DFT results

Q: What does GGA-PBEsol give for Cu₃SeF₂ [Immm] (remark: without LO-TO splitting)?
A: The top zone-centre optical mode is 317 cm⁻¹.